DFT results

Task: estimate the r²SCAN+D3(BJ) result for a neutral Zn interstitial in Be2Zn5S4Se3 [R3m] (56-atom cell).
Answer: calculated widest gap near the Fermi level 0.996 eV and calculated gap between filled and empty levels 0.130 eV

Q: What does DFT-HSE06 give for a (100) slab of tetragonal HfCu₄Zn₄ [I4/mmm] (d_slab = 16.8 Å)?
A: The calculated band gap is 0.00 eV.

Task: estimate the rev-vdW-DF2 result for triclinic Cu₃AgN₄C₄O₄ [P-1].
Answer: mean distance to the nearest neighbour 1.401 Å, lattice constant a 5.497 Å, lattice constant b 6.671 Å, lattice constant c 6.916 Å, mean distance from Ag to its 2 nearest neighbours 2.214 Å and mean distance from Cu to its 2 nearest neighbours 1.917 Å

Task: estimate the DFT-PBEsol result for Rb2MgMnF6 [P4/mmm] (remark: not the ground state).
Answer: largest spin moment on one atom 4.320 μB

Task: estimate the PBEsol+D3(BJ) result for a neutral interstitial copper atom in orthorhombic Cs₂ZnSi [Cmcm] (cell size N_atoms = 32).
Answer: net spin moment of the cell 0.994 μB and largest spin moment on one atom 0.097 μB

Q: What does GFN1-xTB (tight binding) give for a neutral germanium-on-tin antisite defect in rhombohedral ordered Sn₀.₁₂₅Ge₀.₇₅Si₀.₁₂₅ [R3] (cell size N_atoms = 32)?
A: The density of states within about 0.4 eV of the Fermi level is 0.294 states/eV per atom.

Task: estimate the DFT-r2SCAN result for a gallium atom occupying a mercury lattice site (site 1 of 3) in orthorhombic CdHg₆SeTe₆ [Imm2] (1 in every 12 substituted).
Answer: lattice constant a 4.574 Å, lattice constant b 32.46 Å, lattice constant c 6.495 Å, mean distance from the doped site to its 4 nearest neighbours 2.681 Å and change in volume per atom -0.241 %

Task: estimate the DFT (LDA) result for orthorhombic Ba₂Mg₂AsPO [Cmcm] (remark: doubtful: it includes the strain energy of another functional's geometry).
Answer: energy of mixing from Ba2Mg2As2O and Ba2Mg2P2O in the I4/mmm structure 3.047 meV/atom

Q: What does PET-MAD-S 1.6+D3(BJ) (machine-learned potential) give for rhombohedral FrICl₂ [R-3m]?
A: The formation energy is -1.51 eV per atom.

Q: What does r²SCAN+rVV10 give for Zr substituting for Ga (2-fold site) in FeGa3 [P42/mnm] (1 in 24) (remark: doubtful)?
A: The substitution energy is 0.31 eV.

Q: What does TM give for a neutral iridium-on-tungsten antisite defect (site 2 of 2) in orthorhombic WIrRh₂ [Amm2] (cell size N_atoms = 32)?
A: The density of states within about 0.4 eV of the Fermi level is 0.822 states/eV per atom.

Q: What does DFT (LDA) give for triclinic Cu₃AgCd₂Ge₂Se₄Te₄ [P1] (remark: doubtful: it includes the strain energy of another functional's geometry)?
A: The energy of mixing from Ag2CdGeSe2Te2 and Cu2CdGeSe2Te2 in the C2 structure is 2.002 meV/atom.